DFT results

At the HSE level, a neutral Ta-on-Al antisite (site 2 of 4) in TiTaPt2Al4 [Pmm2] (32-atom cell) shows a density of states within about 0.4 eV of the Fermi level of 0.412 states/eV per atom.
At the r²SCAN level, a neutral oxygen vacancy in Bi2PrO4I [P4/mmm, No. 123] (32 atoms per supercell) shows a density of states within about 0.4 eV of the Fermi level of 0.290 states/eV per atom, a spin polarisation near the Fermi level of 91.27 %, a net spin moment of the cell of 7.974 μB and a largest spin moment on one atom of 1.821 μB.
At the HSE level, a neutral strontium antisite on the calcium site (next to 4 Ba, 6 Ca and 2 Sr) in Ca8Sr3Ba3 [P-1, No. 2] (28 atoms per supercell) shows a density of states within about 0.4 eV of the Fermi level of 1.032 states/eV per atom.
At the GGA-PBEsol level, InPt3La2Si4 [C222, No. 21] shows a density of states within about 0.4 eV of the Fermi level of 0.315 states/eV per atom.
At the HSE level, Ta2ZrSiC4 [P3m1, No. 156] shows a density of states within about 0.4 eV of the Fermi level of 0.367 states/eV per atom.
At the GGA-PBEsol level, a gallium-on-tantalum substitution in α-tantalum hemicarbide [P-3m1, No. 164] (1/18 substitution) shows a density of states within about 0.4 eV of the Fermi level of 0.315 states/eV per atom.
According to optB86b-vdW, a tantalum-on-vanadium substitution in SnWV [I4/mmm, No. 139] (1/10 substitution) has a density of states within about 0.4 eV of the Fermi level of 0.836 states/eV per atom.
At the HSE level, a neutral titanium vacancy in Cu2TiSb [P4/mmm, No. 123] (32 atoms per supercell) shows a density of states within about 0.4 eV of the Fermi level of 0.359 states/eV per atom.
At the DFT-LDA level, a gallium-on-aluminum substitution (site 1 of 2) in Al3Mg2B10 [P6/mmm, No. 191] (16.7% Ga doping) shows a density of states within about 0.4 eV of the Fermi level of 0.125 states/eV per atom.
According to GGA-PBEsol, In substituting for Al (3-fold site) in Ba3Al5 [P63/mmc] (1 in 20) has a density of states within about 0.4 eV of the Fermi level of 0.497 states/eV per atom.
At the GGA-PBEsol level, an arsenic-on-silicon substitution in MnGdSi [P4/nmm, No. 129] (1/8 substitution) shows a density of states within about 0.4 eV of the Fermi level of 0.834 states/eV per atom, a spin polarisation near the Fermi level of -21.44 %, a net spin moment of the cell of 73.88 μB and a largest spin moment on one atom of 7.137 μB.
According to r2SCAN+rVV10, a titanium-on-tungsten substitution in Rh3W [P63/mmc, No. 194] (1/6 substitution) has a density of states within about 0.4 eV of the Fermi level of 0.639 states/eV per atom.
At the HISS+SOC level, a neutral germanium antisite on the silicon site (next to 3 Ge, 2 Si, 2 V and 3 W) in WVGeSi3 [Amm2, No. 38] (36 atoms per supercell) shows a density of states within about 0.4 eV of the Fermi level of 0.251 states/eV per atom.
At the r2SCAN+SOC level, Al2GaInSb4 [P-42m, No. 111] shows a density of states within about 0.4 eV of the Fermi level of 0.386 states/eV per atom.
At the GGA-PBEsol level, an iron-on-rhodium substitution (next to 8 Rh and 4 Ru) in Rh5Ru4 [I4/mmm, No. 139] (1/15 substitution) shows a density of states within about 0.4 eV of the Fermi level of 1.028 states/eV per atom, a spin polarisation near the Fermi level of -2.76 %, a net spin moment of the cell of 1.591 μB and a largest spin moment on one atom of 2.405 μB.
At the HSE12s level, a chromium-on-tungsten substitution (3-fold site) in AlWNb2C2 [P3m1, No. 156] (1/8 substitution) (remark: doubtful: the cells may differ in a second way, such as a distortion that only some of them made, so their differences needn't come from the stated change) shows a density of states within about 0.4 eV of the Fermi level of 0.331 states/eV per atom.
According to DFT-LDA, a rhenium-on-uranium substitution in USbTe [P4/nmm, No. 129] (1/8 substitution) has a density of states within about 0.4 eV of the Fermi level of 2.053 states/eV per atom, a spin polarisation near the Fermi level of 79.75 %, a net spin moment of the cell of 15.2 μB and a largest spin moment on one atom of 2.176 μB.
At the r2SCAN+D3(BJ) level, neutral lithium in an interstitial position in CuSrTeO6 [P312, No. 149] (27 atoms per supercell) shows a density of states within about 0.4 eV of the Fermi level of 0.196 states/eV per atom, a spin polarisation near the Fermi level of 96.80 %, a net spin moment of the cell of 4 μB and a largest spin moment on one atom of 0.691 μB.
At the GGA-PBEsol level, a selenium-on-tellurium substitution (4-fold site) in Pd3Te4 [C2/m, No. 12] (1/16 substitution) shows a density of states within about 0.4 eV of the Fermi level of 0.500 states/eV per atom.
At the HSE level, Au8PbTi23 [I-4m2, No. 119] shows a density of states within about 0.4 eV of the Fermi level of 0.664 states/eV per atom.
At the r²SCAN level, AgPdZr4 [P4/mmm, No. 123] shows a density of states within about 0.4 eV of the Fermi level of 0.590 states/eV per atom.
According to GGA-PBEsol, Ta substituting for Zr in ZrCoSi [Pnma] (1 in 8) has a density of states within about 0.4 eV of the Fermi level of 0.697 states/eV per atom.
According to optPBE-vdW, PtCo3Ti4 [C2/m, No. 12] has a density of states within about 0.4 eV of the Fermi level of 1.193 states/eV per atom, a spin polarisation near the Fermi level of 1.24 % and a largest spin moment on one atom of 0.428 μB.
At the r²SCAN level, an aluminum-on-zinc substitution (next to 4 Au and 4 Zn) in Zn2AuZr [F-43m, No. 216] (1/16 substitution) shows a density of states within about 0.4 eV of the Fermi level of 0.336 states/eV per atom.
According to r²SCAN, a gallium-on-tin substitution in inverse Heusler SnRuMn2 [F-43m, No. 216] (1/8 substitution) (remark: doubtful: the run may have ended in a false, metastable or unconverged electronic or spin state) has a density of states within about 0.4 eV of the Fermi level of 0.373 states/eV per atom, a spin polarisation near the Fermi level of 28.08 %, a net spin moment of the cell of 63.05 μB and a largest spin moment on one atom of 3.977 μB.
According to r²SCAN, a neutral arsenic antisite on the selenium site (site 1 of 2) in AuY4AsSe2 [P2/m, No. 10] (32 atoms per supercell) has a density of states within about 0.4 eV of the Fermi level of 0.538 states/eV per atom.
At the r²SCAN level, an indium-on-aluminum substitution in AlSc2 [P63/mmc, No. 194] (16.7% In doping) shows a density of states within about 0.4 eV of the Fermi level of 1.023 states/eV per atom.
According to HISS, a carbon-on-phosphorus substitution in Sc8P3S4O [R-3m, No. 166] (1/6 substitution) has a density of states within about 0.4 eV of the Fermi level of 0.278 states/eV per atom.
At the HSE level, Ga4InAg3Sr2 [P-4m2, No. 115] shows a density of states within about 0.4 eV of the Fermi level of 0.404 states/eV per atom.
According to HSEsol, an oxygen-on-nitrogen substitution (site 2 of 5) in Al4Ga2N5As [Cm, No. 8] (1/10 substitution) has a density of states within about 0.4 eV of the Fermi level of 0.085 states/eV per atom.
At the r²SCAN level, a sulfur-on-tellurium substitution (site 1 of 3) in Hf5Te8 [C2/m, No. 12] (1/16 substitution) shows a density of states within about 0.4 eV of the Fermi level of 0.441 states/eV per atom.
At the GGA-PBEsol level, a neutral H interstitial in Zr5Ge4 [P63/mcm] (36-atom cell) shows a density of states within about 0.4 eV of the Fermi level of 0.457 states/eV per atom.